DFT results

MoPAs [Cmc21] | PBEsol | electronic density of states near the Fermi level (within about 0.2 eV): 0.180 states/eV per atom
Th2Al [I4/mcm], (101) surface, 11.2 Å film | r2SCAN+SOC | electronic density of states near the Fermi level (within about 0.2 eV): 1.185 states/eV per atom
L12 VIr3 | revPBE | electronic density of states near the Fermi level (within about 0.2 eV): 0.550 states/eV per atom | mean carrier speed at the Fermi energy: 4.701 10⁵ m/s
L11 PtCu [R-3m], (10-10) surface, 4.7 Å film | PBE | electronic density of states near the Fermi level (within about 0.2 eV): 0.898 states/eV per atom
TaWMo [P3m1], (11-20) face, t_film = 9.1 Å | PBE | electronic density of states near the Fermi level (within about 0.2 eV): 0.730 states/eV per atom
Sn4Ge3 [C2/m] | PBEsol | electronic density of states near the Fermi level (within about 0.2 eV): 0.474 states/eV per atom
Ni2CuSn [Ama2], (1 0 0) face, t_film = 8.5 Å | r2SCAN+rVV10 | electronic density of states near the Fermi level (within about 0.2 eV): 0.630 states/eV per atom
CoCuGe2 [Pmn21], (1 0 0) face, t_film = 8.7 Å | vdW-DF2 | electronic density of states near the Fermi level (within about 0.2 eV): 0.619 states/eV per atom
TiPt8 [I4/mmm] | rev-vdW-DF2 | electronic density of states near the Fermi level (within about 0.2 eV): 0.955 states/eV per atom
InAlPSb [R3m] | PBEsol | electronic density of states near the Fermi level (within about 0.2 eV): 0.076 states/eV per atom
L10 AgAu [P4/mmm], (110) surface, 10.3 Å film | PBE | electronic density of states near the Fermi level (within about 0.2 eV): 0.254 states/eV per atom
rutile-type chromium dioxide, (1 0 0) face, t_film = 6.6 Å | LDA | electronic density of states near the Fermi level (within about 0.2 eV): 0.409 states/eV per atom | spin polarisation of the electronic states near the Fermi level: 99.80 % | largest local magnetic moment (spin contribution): 2.462 μ_B
TaNbN [P4/nmm] | PBE | electronic density of states near the Fermi level (within about 0.2 eV): 0.534 states/eV per atom
LaCuAl3, slab cut parallel to the (100) plane, approximately 8 Å thick, with Ni on the outermost Cu sites | optB86b-vdW | electronic density of states near the Fermi level (within about 0.2 eV): 0.693 states/eV per atom
AgIn [C2/m], (100) surface, 14.3 Å film | optB88-vdW | electronic density of states near the Fermi level (within about 0.2 eV): 0.324 states/eV per atom
LiSc [P4/nmm], (1 0 0) face, t_film = 9.6 Å | PBEsol | electronic density of states near the Fermi level (within about 0.2 eV): 1.355 states/eV per atom
CoNiSi2 [Pmn21] | PBEsol | electronic density of states near the Fermi level (within about 0.2 eV): 0.319 states/eV per atom
Si2CGe [Cm] | LDA | electronic density of states near the Fermi level (within about 0.2 eV): 0.134 states/eV per atom
NbWS4 [Pm], two-dimensional crystal, number of layers: 1 | PW91 | electronic density of states near the Fermi level (within about 0.2 eV): 0.489 states/eV per atom
BeNi [Pm-3m], (1 1 0) face, t_film = 11.0 Å | LDA | electronic density of states near the Fermi level (within about 0.2 eV): 0.405 states/eV per atom
LiZn3 [P63/mmc], (0001) surface, 8.7 Å film | PBEsol | electronic density of states near the Fermi level (within about 0.2 eV): 0.317 states/eV per atom
SrPtSi [P213], (0 0 1) face, t_film = 9.8 Å | AM05 | electronic density of states near the Fermi level (within about 0.2 eV): 0.518 states/eV per atom
hafnium ditelluride (HfTe2) [P-3m1], two-dimensional crystal, 3 layers thick | RPBE | electronic density of states near the Fermi level (within about 0.2 eV): 0.266 states/eV per atom
C49 titanium disilicide, (0 0 1) face, t_film = 3.6 Å | PBE (remark: doubtful) | electronic density of states near the Fermi level (within about 0.2 eV): 0.702 states/eV per atom
cadmium (Cd) [I4/mmm], (1 0 0) face, t_film = 13.4 Å | LDA | electronic density of states near the Fermi level (within about 0.2 eV): 0.339 states/eV per atom
AuInSn2, (110) film, about 7 Å thick (on the ordered crystal's own axes), with Pd for the outermost In | WC (remark: doubtful) | electronic density of states near the Fermi level (within about 0.2 eV): 0.515 states/eV per atom
WReS4 [Cm], two-dimensional crystal, 2 layers thick | PBEsol | electronic density of states near the Fermi level (within about 0.2 eV): 0.444 states/eV per atom
sulfur (S) [Cmmm] | PBE+D3(BJ) | electronic density of states near the Fermi level (within about 0.2 eV): 0.437 states/eV per atom | mean carrier speed at the Fermi energy: 14.95 10⁵ m/s
RuNiSi2, (110) film, about 8 Å thick | PBE | electronic density of states near the Fermi level (within about 0.2 eV): 0.562 states/eV per atom
Fe2Co2PtNi [P4/mmm], (1 1 0) face, t_film = 6.1 Å | PBE | electronic density of states near the Fermi level (within about 0.2 eV): 0.919 states/eV per atom | largest local magnetic moment (spin contribution): 2.980 μ_B
MoPt2-type VNi2 | PBE | electronic density of states near the Fermi level (within about 0.2 eV): 0.894 states/eV per atom | mean carrier speed at the Fermi energy: 3.329 10⁵ m/s
TiRe [Cmmm], (0 1 0) face, t_film = 18.2 Å | PBE | electronic density of states near the Fermi level (within about 0.2 eV): 1.150 states/eV per atom